film of cubic RuAl(100) on cubic TiN(100) by r2SCAN+rVV10 -> work of separation 5.40 J/m², shortest distance across 2.05 Å, contact potential 1.46 eV
film of cubic CaF₂(111) on orthorhombic YCuS₂(001) by r2SCAN+rVV10 -> work of separation 0.360 J/m², shortest distance across 2.05 Å, interface dipole -0.284 eV
cubic BaSnO₃(100) with a cubic TbNiSb(100) overlayer by r2SCAN+rVV10 with HSE06 band edges (remark: 4f levels left out) -> valence offset (film less substrate) 3.39 eV, conduction offset (film less substrate) 1.25 eV
Zr/amorphous HfSiO₄ stack by r2SCAN with HSE06 band edges (remark: a learned potential made the glass; doubtful) -> hole barrier 4.78 eV
BaSnO3/BaZrO3 on BaSnO3(001) by a dielectric-dependent hybrid + spin-orbit coupling -> hole barrier from the first layer into the second -0.110 eV, computed first layer's gap 3.03 eV, computed second layer's gap 5.26 eV
film of tetragonal CdGeAs₂(110) on cubic InP(110) by r2SCAN+rVV10 -> work of separation 1.48 J/m², shortest distance across 2.37 Å, interface dipole -0.0109 eV
P21/c MoO2(010) on R-3c Al2O3(0001) by r2SCAN+rVV10 with HSE06 band edges (remark: this method failed a lab check: a barrier's change between two metals on one substrate) -> electron barrier 6.60 eV, hole barrier 1.59 eV
film of orthorhombic AlO₂H(100) on monoclinic Ga₂O₃(100) by r2SCAN+rVV10 -> work of separation 0.595 J/m², shortest distance across 2.04 Å, interface dipole -1.28 eV
Hf/amorphous SiO₂ stack by r2SCAN (remark: a learned potential made the glass) -> effective work function 3.71 eV, work function of the parted electrode 3.48 eV, unrelaxed work of separation 3.08 J/m²
BiSr/amorphous HfO₂ stack by r2SCAN with HSE06 band edges (remark: a learned potential made the glass; doubtful) -> hole barrier 4.30 eV
Fm-3m BaF2(110) on R-3m CuGaO2(01-12) by r2SCAN+rVV10 -> work of separation 0.815 J/m², shortest distance across 1.93 Å, interface dipole -1.11 eV
film of hexagonal BeO(101̄0) on cubic MgSe(100) by r2SCAN+rVV10 -> work of separation 0.441 J/m², shortest distance across 2.16 Å, interface dipole -0.420 eV
a-SiO₂/a-HfO₂ interface with B–Eu oxide interlayer (cation ratio 50:50) by r2SCAN (remark: a learned potential made the glass) -> threshold shift -0.310 V, added thickness 2.42 Å, energy per cation from its crystalline oxide -0.129 eV
hexagonal CdS(101̄0) with a cubic AlSb(100) overlayer by r2SCAN+rVV10 with HSE06 band edges -> valence offset (film less substrate) 1.87 eV, conduction offset (film less substrate) 1.23 eV
Imm2 Cu2SnTe3(121) on I4/mcm Mo5Si3(101) by r2SCAN+rVV10 -> work of separation 2.48 J/m², shortest distance across 2.51 Å, contact potential 0.562 eV
Cu(111) bonded to wolframite-type InTaO₄(010) by r2SCAN+rVV10 with HSE06 band edges -> electron barrier 1.95 eV